{"compound": "OsPS", "space_group": "P21/c", "method": "HSE06", "electronic permittivity": 13.6, "refractive index": 3.69, "birefringence": 0.121, "reflectance below the gap": 0.329, "electronic polarisability [Å³ per formula unit]": 8.79}
{"compound": "La6ZnGe2S14", "space_group": "P3, No. 143", "method": "HSE06", "electronic permittivity": 6.17, "refractive index": 2.48, "birefringence": 0.009, "reflectance below the gap": 0.181, "electronic polarisability [Å³ per formula unit]": 82.2}
{"compound": "SrCuScTe2Se", "space_group": "Cmcm, No. 63", "method": "r²SCAN and r²SCAN+rVV10", "electronic permittivity": 9.46, "ionic permittivity": 9.98, "refractive index": 3.08, "birefringence": 0.265, "reflectance below the gap": 0.259, "electronic polarisability [Å³ per formula unit]": 27.0}
{"compound": "Y4Si2O7S3", "space_group": "I41/amd, No. 141", "method": "r2SCAN", "remark": "has imaginary modes", "electronic permittivity": 4.74, "refractive index": 2.18, "birefringence": 0.003, "reflectance below the gap": 0.137, "electronic polarisability [Å³ per formula unit]": 30.8, "highest polar longitudinal frequency [cm-1]": 1061}
{"compound": "RbLu(SO4)2", "space_group": "P2/c, No. 13", "method": "HSE06", "electronic permittivity": 2.51, "refractive index": 1.58, "birefringence": 0.068, "reflectance below the gap": 0.051, "electronic polarisability [Å³ per formula unit]": 13.5}
{"compound": "AgAsSe3F6", "space_group": "C2/m, No. 12", "method": "r²SCAN and r²SCAN+rVV10", "electronic permittivity": 3.63, "ionic permittivity": 3.55, "refractive index": 1.90, "birefringence": 0.218, "reflectance below the gap": 0.097, "electronic polarisability [Å³ per formula unit]": 20.5}
{"compound": "Mg2TaN3", "space_group": "C2/c, No. 15", "method": "r2SCAN", "electronic permittivity": 5.58, "ionic permittivity": 16.4, "refractive index": 2.36, "birefringence": 0.361, "reflectance below the gap": 0.164, "electronic polarisability [Å³ per formula unit]": 10.6}
{"compound": "NaHSO4", "space_group": "P21/c", "observed": "NaHSO4 (triclinic, P-1): refractive index 1.459 (at 589 nm, single value)", "method": "r2SCAN", "electronic permittivity": 2.18, "ionic permittivity": 2.54, "refractive index": 1.48, "birefringence": 0.032, "reflectance below the gap": 0.037, "electronic polarisability [Å³ per formula unit]": 5.55}
{"compound": "CuAlCr4S8", "space_group": "F-43m, No. 216", "method": "HSE06", "electronic permittivity": 7.85, "refractive index": 2.80, "birefringence": 0.000, "reflectance below the gap": 0.225, "electronic polarisability [Å³ per formula unit]": 40.7}
{"compound": "La5AgS8", "space_group": "I-4, No. 82", "method": "HSE06", "electronic permittivity": 6.91, "refractive index": 2.63, "birefringence": 0.015, "reflectance below the gap": 0.201, "electronic polarisability [Å³ per formula unit]": 52.7}
{"compound": "K2ThF6", "space_group": "P-62m", "observed": "K2ThF6 (phase not stated): refractive index 1.488 (at 589 nm, middle principal value)", "method": "HSE06", "electronic permittivity": 2.19, "refractive index": 1.48, "birefringence": 0.032, "reflectance below the gap": 0.037, "electronic polarisability [Å³ per formula unit]": 9.64}
{"compound": "AgCrHfS4", "space_group": "Cm, No. 8", "method": "HSE06", "electronic permittivity": 7.73, "refractive index": 2.78, "birefringence": 0.402, "reflectance below the gap": 0.222, "electronic polarisability [Å³ per formula unit]": 23.4}